Calculated properties

| Compound | Symmetry | System | Method | Remark | Result |
|---|---|---|---|---|---|
| ordered Hf₀.₅Zr₀.₅O₂ | Pc | Ga_Hf–Hᵢ, ferroelectric orthorhombic phase with alternating (001) planes of Hf and Zr, q = +1, S = 1/2, near-C1 symmetry | HSE | a lower, rearranged state exists | N↑ − N↓ summed over all Ga atoms 0.00 electrons; N↑ − N↓ summed over all H atoms 0.00 electrons; N↑ − N↓ summed over all Hf atoms -0.02 electrons; N↑ − N↓ summed over all O atoms 1.03 electrons; N↑ − N↓ summed over all Zr atoms -0.01 electrons |
| InGaZnO₄ (indium gallium zinc oxide) | P2/m | Li_Zn–Li_Zn, spin-1/2 centre with charge -1 and pseudo-Cs symmetry, Ga/Zn row-ordered structure | r²SCAN on HSE06 geometries | - | N↑ − N↓ summed over all Ga atoms -0.02 electrons; N↑ − N↓ summed over all In atoms 0.00 electrons; N↑ − N↓ summed over all Li atoms -0.01 electrons; N↑ − N↓ summed over all O atoms 1.02 electrons; N↑ − N↓ summed over all Zn atoms 0.01 electrons |
| beta-gallia | - | S_O–V_O, charge state +1, total spin 1/2, O sites with CN = 3 (avg. O–Ga 1.91 Å) and CN = 3 (avg. 1.91 Å), point group ≈ C1 | HSE | this charge is never the stable one | N↑ − N↓ summed over all Ga atoms 0.61 electrons; N↑ − N↓ summed over all O atoms 0.32 electrons; N↑ − N↓ summed over all S atoms 0.07 electrons |
| low quartz (silicon dioxide) | - | Ga_Si–Liᵢ, spin-1/2 center with charge -1 and roughly C1 symmetry | DD-PBE0 on HSE06 geometries | this charge is never the stable one | N↑ − N↓ summed over all Ga atoms 0.50 electrons; N↑ − N↓ summed over all Li atoms 0.00 electrons; N↑ − N↓ summed over all O atoms 0.47 electrons; N↑ − N↓ summed over all Si atoms 0.03 electrons |